DFT (PBEsol) run on In2GaAsSb2 (space group P3m1), +0.75% equibiaxial strain in (0001) finished: strain energy Es = 1.022 meV/atom, average in-plane normal stress (+ tensile, − compressive) = 0.722 GPa
r2SCAN meta-GGA run on Ba2HFBr2 (space group P-4m2) finished: me* = 0.55 mₑ
HLE16 run on Au4Se4Br3F (space group P1) (remark: doubtful) finished: mean high-frequency relative permittivity = 7.779, orientationally averaged refractive index in the long-wavelength limit = 2.789
r2SCAN+D4 run on AgAlSiS4 (space group I-4), +1% biaxial strain in the (001) plane, other dimensions held (remark: without LO-TO splitting) finished: highest optical phonon frequency at Γ = 524 cm⁻¹